monoclinic ordered Cd0.5Zn0.5PS3 in #5 / PBE+D3(BJ) / calculated minimum vertical band gap: 2.438 eV